Computed values

Formula & Space group & System & Functional & Remark & Result \\
\hline
copper dialuminide (CuAl$_2$) & I4/mcm, no. 140 & Si_Cu + C_i defect complex, θ phase, supercell of 96 sites, pair separation 3.22 Å, no common host neighbour, C coordinated by 4 Al & DFT-r2SCAN & - & relaxation volume change ΔV$_{rel}$ on pairing 0.1 Å^3; maximum host-atom displacement 0.21 angstrom; QTAIM atomic charge q(Si) -1.93 e; shortest Si-Cu interatomic distance 2.34 angstrom; Si off-site displacement 0.10 angstrom; QTAIM atomic charge q(C) -2.65 e \\
MoF$_5$* on CH$_3$-precovered Mo(110), 7.1 CH$_3$ nm⁻² & - & surface cell area 1.12 nm² & rev-vdW-DF2 & this method missed its lab check on clean surfaces; the layer rearranges into a higher form than its reference, and a lower one may exist & surface binding energy of the adsorbate, E$_b$ (negative if bound) -2.61 eV \\
amorphous GaZnO_x (Ga/Zn = 1/2) & - & O atom (bonded to 4 Zn; 3.67 Å from the defect) at an O vacancy holding one H (charge -1; as H on metal; the missing O was bonded to 1 Ga and 2 Zn; nearest metals Zn at 1.4 Å, Ga at 1.6 Å, Zn at 2.3 Å, Zn at 3.2 Å and Zn at 3.3 Å) & HSE06 on r²SCAN geometries & such values missed their lab check; a learned potential made the glass; metals trap two of the electrons, and in HSE06 such forms are almost never as stable as charge +1 & C_Q(¹⁷O) 4.11 MHz \\
beta-Ga2O3 & C2/m & S on O's site next to a vacancy of O, on the O site with 3 Ga neighbours at a mean 1.91 Å and the O site with 3 Ga neighbours at a mean 1.91 Å, net spin 1 μB at charge +1 and 0 μB at charge 0, in a metastable form at charge 0 & DD-r²SCAN & one charge is never the lowest (negative U); one vibration describes it poorly; such barriers missed their lab check, and real ones can be far lower & height of the crossing point above the initial-state minimum in the configuration coordinate diagram, electron capture at q = +1 0.08 eV; Marcus activation energy for electron capture by the defect in charge state +1 0.00 eV \\